DFT (PBEsol) gives Co2Ag2CuIr in C2/m a magnetic moment of 0.70 μB/atom. DFT (PBEsol) predicts that Zr4Si2CN in P-3m1 has a computed band gap of 0.00 eV. HSE06 hybrid DFT gives CsK$_{5}$As$_{2}$ in P3m1, No. 156 (cell parameters taken from CsK$_{5}$P$_{2}$) a computed band gap of 0.69 eV. DFT-LDA gives YbPd2Pt in P4/mmm a computed band gap of 0.00 eV. TASK predicts that Ho$_{2}$CN$_{2}$O$_{2}$ in P$\bar{3}$m1, No. 164 has a computed band gap of 1.63 eV. HSE06 hybrid DFT gives Ti$_{4}$AgAl$_{5}$ in P4/mmm, No. 123 (ε_[001] = +2.4%, uniaxial) a density of states within about 0.2 eV of the Fermi level of 0.391 states/eV per atom. HSE06 hybrid DFT gives Ga$_{4}$BNP$_{4}$ in R3m, No. 160 a computed smallest direct gap of 0.568 eV. DFT-LDA gives C$_{2}$Cl$_{4}$N$_{3}$P in Cmcm, No. 63 a computed band gap of 3.41 eV. r2SCAN-L predicts that PdPtGe2S6 in Cm (remark: doubtful: it includes the strain energy of another functional's geometry) has a formation energy of -0.43 eV/atom. HSE06 hybrid DFT predicts that SrTiH4 in R-3m (at 8 GPa) has a lowest optical phonon at the zone centre (negative if imaginary) of 138.6 cm⁻¹. HSE06 hybrid DFT gives ZrAl$_{5}$C$_{4}$ in P3m1, No. 156 a computed band gap of 0.00 eV. DFT (PBEsol) predicts that Sr$_{2}$Co$_{2}$In in Immm, No. 71 (ferromagnetically ordered) has a formation energy of 0.12 eV/atom. PET-OMat-S (machine-learned potential) predicts that HfPt$_{8}$ in I4/mmm, No. 139 has a shear modulus (Hill average) of 76.49 GPa, a Young's modulus (Hill average) of 206.4 GPa, an elastic constant C11 of 354.8 GPa, an elastic constant C12 of 135.9 GPa, an elastic constant C13 of 195.6 GPa and an elastic constant C33 of 292.7 GPa. AM05 predicts that LiLaTe$_{2}$ in R$\bar{3}$m, No. 166 has an elastic constant C13 of 21.37 GPa, an elastic constant C33 of 48.04 GPa, an elastic constant C44 of 18.28 GPa, a Poisson's ratio (Hill average) of 0.261, a longitudinal speed of sound in a polycrystal of 3.304 km/s and a transverse speed of sound in a polycrystal of 1.878 km/s. PBEsol+DMFT gives LuNbSe$_{4}$ in C2/c, No. 15 a computed band gap of 0.00 eV. optB88-vdW predicts that InMnI3 in C2/m (remark: doubtful: it includes the strain energy of another functional's geometry) has a formation energy of -0.83 eV/atom.